Simulation summary

We ran HSE on In substituting for Sb in famatinite Cu3SbS4 (I-42m) (1 in 4) and found that its substitutional energy is -0.07 eV. We ran GGA-PBEsol on TaNb3Zn4 (I4mm, tetragonal) and found that its volume per atom is 16.3 Å3/atom. When NiBiF5 (C2/c) is calculated with GGA-PBEsol (remark: not the ground state), the a-axis lattice constant is 9.122 Å, the lattice constant b is 6.622 Å and the length of lattice vector c is 7.703 Å. When the (11-20) facet of Ba2AuSi (R3m, rhombohedral) (thickness t = 6.7 Å) is calculated with GGA-PBEsol, the N(E) within ~0.2 eV of EF is 0.675 states/eV per atom. We ran GGA-PBEsol on neutral Va_Ba (site 1 of 2) in Ba6PtAu2Zn (R3, rhombohedral) (pure-element reservoirs, 30-atom supercell) and found that its E_form is 1.39 eV. We ran GGA-PBEsol on a (100)-cut slab of La3Ir (approx. thickness 11 Å, Pr instead of the outermost La) and found that its N(E) within ~0.2 eV of EF is 1.796 states/eV per atom, its spin polarisation near the Fermi level is 29.22 % and its largest single-site spin moment (m_max) is 2.215 μ_B. When the (100) facet of stannite-type Cu2HgSiTe4 (thickness t = 15.2 Å) is calculated with GGA-PBEsol, the IP is 4.76 eV. We ran GGA-PBEsol on Al_C in K2MgC2O6 (R-3m, rhombohedral) (on 1 of 8 sublattice sites) (remark: doubtful: the moment doesn't fit the electron count, so bands are partly filled on this k-mesh) and found that its calculated widest DOS gap near the Fermi level EF is 4.126 eV and its calculated electronic gap between occupied and empty levels is 0.000 eV.